Computed values

1. Fe4Ni3 (P6/mmm): r2SCAN + SOC magnetic anisotropy constant -2.32 MJ/m³, magnetic anisotropy energy -0.17 meV per magnetic atom, spin magnetisation 1.94 T
2. Sr3Au4Bi2 (C2/m, monoclinic): r2SCAN+rVV10 states at the Fermi level per eV per atom of its element (Sr 4d) 0.22, states at the Fermi level per eV per atom of its element (Au 5d) 0.089, states at the Fermi level per eV per atom of its element (Bi 6s) 0.012, states at the Fermi level per eV per atom of its element (Bi 6p) 0.47
3. LaYMn4Si4 (P4/mmm, tetragonal): DFT (r2SCAN) states at the Fermi level per eV per atom of its element (La 5d) 0.99, states at the Fermi level per eV per atom of its element (La 4f) 0.059, states at the Fermi level per eV per atom of its element (Y 4d) 0.25, states at the Fermi level per eV per atom of its element (Mn 3d) 0.68, states at the Fermi level per eV per atom of its element (Si 3p) 0.17
4. HfCo4Ir (F-43m): DFT (r2SCAN) permittivity at 633 nm (ε1) -5.3, permittivity at 633 nm (ε2) 20
5. YSc5Ag4 (P4/mmm, tetragonal): DFT (r2SCAN) formation energy -0.19 eV per atom
6. Y4Fe3B6 (C2/m, monoclinic): DFT (r2SCAN) plasma frequency 1.39 eV, rms Fermi velocity 1.91 ×10⁵ m/s, resistivity times mean free path 51.6 ×10⁻¹⁶ Ω m², lowest plasma frequency 1.22 eV, highest plasma frequency 1.64 eV, resistivity times mean free path along best axis 37.1 ×10⁻¹⁶ Ω m²
7. Ba2ScF8 (C2/m, monoclinic): DFT (r2SCAN) net magnetic moment 0.09 μB per atom
8. Ni6Ge2Sb (P-62m, hexagonal): DFT (r2SCAN) colour CIELAB (L*) 77, colour CIELAB (a*) 1, colour CIELAB (b*) 14, colour CIELAB (C*) 14